Calculations on an intermediate of the gas-phase ligand exchange Al(CH3)2Cl + AlI3 → Al(CH3)2I + AlClI2 (singlet, with both the old and the new bonds) with r2SCAN-D4//ωB97X-D3(BJ) (remark: not checked against measurements) yield an enthalpy relative to the separated reactants at 298 K of -114.4 kJ/mol.
With ωB97M-V//ωB97X-D3(BJ), we obtain for the product complex of the gas-phase ligand exchange Ir(acac)(CO)2 + BH3 → IrH(CO)2 + BH2OC(CH3)(CHC(CH3)(O)) (singlet; acac: acetylacetonate) (remark: not checked against measurements) an enthalpy relative to the separated reactants at 298 K of -109.2 kJ/mol.
With r2SCAN-D4//ωB97X-D3(BJ), we obtain for the product complex of the gas-phase protolysis Cu(dmap)2 + HCl → Cu(dmap)Cl + Hdmap (doublet; Hdmap: 1-dimethylamino-2-propanol, dmap: 1-dimethylamino-2-propoxide) (remark: not checked against measurements) an enthalpy relative to the separated reactants at 298 K of -113.2 kJ/mol.
Calculations on a ligand-exchange intermediate for MoOF4(g) + AlCl3(g) → MoOClF3(g) + AlCl2F(g) (spin singlet, original and newly formed bonds coexisting) with PBE0-D3(BJ)//ωB97X-D3(BJ) (remark: not checked against measurements) yield an enthalpy relative to the separated reactants at 298 K of -101.1 kJ/mol.
Calculations on the reactant complex of the gas-phase reaction Ru(cymene) + Si(OH)4 → RuH(OSi(OH)3)(cymene) (triplet; second reactant: a molecular model of a silanol, in a model with no Si-H; surface modeled: silica; cymene: p-cymene) with ωB97M-V//ωB97X-D3(BJ) (ωB97X-V for some structures) (remark: not checked against measurements) yield an enthalpy relative to the separated reactants at 298 K of -73.1 kJ/mol.
Calculations on the product complex of the gas-phase ligand exchange Ir(acac)(CO)2 + AlI3 → IrI(CO)2 + Al(acac)I2 (singlet; acac: acetylacetonate) with r2SCAN-D4//ωB97X-D3(BJ) (remark: not checked against measurements) yield an enthalpy relative to the separated reactants at 298 K of -180.0 kJ/mol.
With r2SCAN-D4//ωB97X-D3(BJ), we obtain for the reactant-complex minimum on the gas-phase potential energy surface for MoO2Br2 + SiH(NH2)3 → MoH(O)2Br + SiBr(NH2)3 (singlet; second reactant: a molecular model of a hydride on nitride; surface modeled: silicon nitride) (remark: not checked against measurements) an enthalpy relative to the separated reactants at 298 K of -61.5 kJ/mol.
With r2SCAN-D4//ωB97X-D3(BJ), we obtain for an intermediate of the gas-phase ligand exchange CoCp(CO)2 + AlH3 → CoH(CO)2 + AlH2Cp (spin singlet, original and newly formed bonds coexisting) (remark: not checked against measurements) an enthalpy relative to the separated reactants at 298 K of 1.5 kJ/mol.